When the (105) facet of tetragonal La2Co2O3S2 in I4/mmm is calculated with r²SCAN (remark: may be polar), the surface energy is 0.9 J/m2.